Calculated properties

crystal	space group	method	energy of mixing from TiS3 and TiSe3 in the P21/m structure [meV/atom]
monoclinic TiSe2S	P21/m	HSE06+D3	6.117